Calculated properties

* K₂CrAuF₈ (Immm): PBE+U volume 17 Å³ per atom